| Compound | Symmetry | Case | Theory | Remark | Result |
|---|---|---|---|---|---|
| Zn2Hg2CdSe5 | No. 119 | - | LDA | - | volume 25.3 Å^3/atom |
| Sn2GeSi | Fmm2 | -0.5% biaxial strain in the (100) plane | TASK | - | DOS near EF (about ±0.2 eV) 0.019 states/eV per atom |
| Zn2Mg2SeTe3 | R3m | on the lattice of Cd2Mg2SeTe3 | optB86b-vdW | - | calculated minimum vertical band gap 1.049 eV |
| Cs2PoBrCl5 | No. 107 | - | PBEsol | - | volume 33.2 Å^3/atom |
| Ag2ZnGeS3Te | Cm | - | r2SCAN | - | volume 23.4 Å^3/atom |
| Al2RhRu2Nb | No. 99 | - | HSE06 | - | calculated bandgap 0.00 eV |
| PtLu2O2 | No. 139 | - | SevenNet-l3i5 (machine-learned potential) | - | K0 81 GPa |
| TaNb3AsBi3 | No. 25 | - | PBEsol | - | DOS near EF (about ±0.2 eV) 0.279 states/eV per atom; Voigt–Reuss–Hill shear modulus 55.98 GPa; polycrystalline Young's modulus (Hill) 147.2 GPa; Hill-averaged Poisson ratio 0.315; longitudinal acoustic velocity (polycrystalline average) 4.262 km/s; polycrystalline transverse sound velocity 2.215 km/s |
| Cu2BeGeSe4 | No. 121 | - | PBEsol | - | DOS near EF (about ±0.2 eV) 0.105 states/eV per atom; Voigt–Reuss–Hill shear modulus 32.35 GPa; polycrystalline Young's modulus (Hill) 84.52 GPa; stiffness matrix element C11 98.53 GPa; stiffness matrix element C12 57.01 GPa; stiffness matrix element C13 59.84 GPa |
| NaLi2BiBr6 | R-3 | +1.5% biaxial strain in the (0001) plane | r2SCAN | - | static εr 12.6 |
| Sc4GeO8 | No. 12 | - | MACE-MPA-0 (machine-learned potential) | - | Voigt–Reuss–Hill shear modulus 52.92 GPa; polycrystalline Young's modulus (Hill) 137.7 GPa; Hill-averaged Poisson ratio 0.301; longitudinal acoustic velocity (polycrystalline average) 6.870 km/s; polycrystalline transverse sound velocity 3.663 km/s; Debye temperature ΘD from the average sound velocity 527.5 K |
| Ir5GaAl4 | P4/mmm | - | PBEsol | - | lowest q = 0 optical phonon frequency ν_opt (minus sign if imaginary) 55.89 cm^-1; ab-plane electron-phonon resistivity at 300 K 7.564 micro-ohm cm; phonon contribution to the c-axis resistivity at 300 K 7.795 micro-ohm cm; electron-phonon coupling strength λ 0.135; average distance an electron travels between collisions at 300 K 45.87 nm |
| Cu3AuMg2 | No. 166 | - | mBEEF | - | volume 14.9 Å^3/atom |
| PdB2O4 | C2/c | - | PBEsol | - | calculated bandgap 0.00 eV |
| SnTi2 | No. 65 | - | HSE06 | without LO-TO splitting | highest phonon wavenumber at q = 0 (without LO–TO splitting) 286 cm^-1 |
| Mo4CaBaO8 | No. 38 | +2.4% [001] uniaxial strain | r2SCAN | - | unit-cell edge length a 10.11 Å; cell parameter along the b axis 3.352 Å; unit-cell edge length c 9.909 Å; D_calc 6.817 g/cc; average nearest-neighbor distance ⟨dNN⟩ 2.118 Å; minimum first-shell distance around Ca 2.378 Å |
| Zn2CdBeS4 | No. 160 | - | DSH+SOC | - | calculated minimum vertical band gap 3.378 eV |
| Si2GeSn | No. 42 | +1.5% [001] uniaxial strain | PBEsol | - | volume 25.4 Å^3/atom |
| CrMgO4 | No. 63 | - | PBEsol+U | - | calculated minimum vertical band gap 2.646 eV |
| F | Fmmm | - | HSE06+D3 | doubtful: two programs disagree under rVV10 | volume 15.9 Å^3/atom |
| BiSBr | No. 11 | +1.6% biaxial strain parallel to (100) | HSE06+D3 | - | longest center-to-vertex distance in the S coordination polyhedron 2.744 Å; out-of-plane strain ε⊥ for the (100) orientation -2.527 % |
| MgY2Rh2 | Immm | at 1.5 GPa | LDA | - | volume 19.4 Å^3/atom |
| BaCd5 | P6/mmm | - | HSE06 | - | formation energy -0.27 eV atom⁻¹ |
| Sc2Si4O11 | P-1 | - | HSE06+D3(BJ) | - | calculated bandgap 6.15 eV |